Within r2SCAN meta-GGA, electron self-trapping in ThRb2F6 (P-62m, No. 189) is found to have a trapping energy of 1.18 eV, a level below conduction band of 2.68 eV, a distortion energy of 1.50 eV and a hopping barrier of 0.33 eV.